Task: estimate the MS-B86bl result for the manganese iron boride MnFeB2 (Amm2).
Answer: electronic density of states near the Fermi level (within about 0.2 eV) 0.419 states/eV per atom, mean magnitude of the group velocity on the Fermi surface 3.959 10⁵ m/s, spin polarization near EF -8.16 % and highest spin moment of any atom 2.356 Bohr magnetons